{"compound": "Sb_Sn in free-standing monolayer SnO", "method": "r2SCAN+rVV10", "remark": "a lower bound, as the guest's own compounds aren't counted; not checked against measurements", "formation energy when neutral (Sn-rich, with Sb from solid Sb) [eV]": 1.83, "formation energy when neutral (O-rich, with Sb from solid Sb) [eV]": -0.80}
{"compound": "substitutional Ti on the Te site in freestanding 2H-MoTe2 monolayer", "method": "HSE06", "remark": "not checked against measurements", "formation energy when neutral (from hcp Ti and solid Te) [eV]": 1.94}
{"compound": "Bi on W's site in free-standing monolayer 2H-WSe2", "method": "rev-vdW-DF2", "remark": "not checked against measurements", "formation energy when neutral (from solid Bi and bcc W) [eV]": 4.81}
{"compound": "OH-on-S defect in unsupported monolayer GaS", "method": "r2SCAN+rVV10", "remark": "a lower bound, as the guest's own compounds aren't counted; not checked against measurements", "formation energy when neutral (Ga-rich, with O from O2 gas and H from H2 gas) [eV]": -1.69, "formation energy when neutral (S-rich, with O from O2 gas and H from H2 gas) [eV]": -0.22}
{"compound": "O-for-Se substitution in a freestanding 1T-phase SnSe2 monolayer", "method": "r2SCAN+rVV10", "remark": "not checked against measurements", "formation energy when neutral (from O2 gas and solid Se) [eV]": -1.42}
{"compound": "freestanding 1T-PtSe2 monolayer with one Se adatom", "method": "r2SCAN+rVV10", "remark": "depends on the cell's size; not checked against measurements", "formation energy when neutral (from solid Se) [eV]": 0.73, "formation energy when neutral (Pt-rich) [eV]": 1.26, "formation energy when neutral (Se-rich) [eV]": 0.73}
{"compound": "neighbouring pair of S vacancies in one S sublayer of free-standing monolayer 1T-PtS2", "method": "HSE06", "remark": "a hybrid suits the metal reservoir poorly; not checked against measurements", "formation energy when neutral (from α-S) [eV]": 4.05, "formation energy when neutral (Pt-rich) [eV]": 2.62, "formation energy when neutral (S-rich) [eV]": 4.05}
{"compound": "O on Sb's site in free-standing monolayer antimonene (buckled honeycomb)", "method": "HSE06", "remark": "depends on the cell's size; not checked against measurements", "formation energy when neutral (from O2 gas and solid Sb) [eV]": -0.27, "formation energy when neutral (with Sb from the monolayer itself and the rest from the elements) [eV]": -0.22}
{"compound": "free-standing 2H-WS2 monolayer containing Fe_W beside V_S", "method": "rev-vdW-DF2", "remark": "a lower bound, as the guest's own compounds aren't counted; not checked against measurements", "formation energy when neutral (W-rich, with Fe from bcc Fe) [eV]": 3.16, "formation energy when neutral (S-rich, with Fe from bcc Fe) [eV]": 1.92}
{"compound": "Ge on Mo's site in free-standing monolayer 2H-MoSe2", "method": "HSE06", "remark": "a lower bound, as the guest's own compounds aren't counted; not checked against measurements", "formation energy when neutral (Mo-rich, with Ge from diamond-structure Ge) [eV]": 4.80, "formation energy when neutral (Se-rich, with Ge from diamond-structure Ge) [eV]": 2.49}
{"compound": "Si on Sn's site in free-standing monolayer 1T-SnS2", "method": "rev-vdW-DF2", "remark": "a lower bound, as the guest's own compounds aren't counted; not checked against measurements", "formation energy when neutral (Sn-rich, with Si from diamond-structure Si) [eV]": -0.09, "formation energy when neutral (S-rich, with Si from diamond-structure Si) [eV]": -1.20}
{"compound": "free-standing 2H-MoS2 ML with Ta at one Mo site and an H atom adsorbed beside it", "method": "HSE06", "remark": "the same atoms are lower as another defect; a lower bound, as the guest's own compounds aren't counted; not checked against measurements", "formation energy when neutral (Mo-rich, with Ta from bcc Ta and H from H2 gas) [eV]": -0.32, "formation energy when neutral (S-rich, with Ta from bcc Ta and H from H2 gas) [eV]": -3.24}